Calculated properties

CaAl2GeO6 (space group R-3) by r2SCAN meta-GGA => calculated band gap 5.51 eV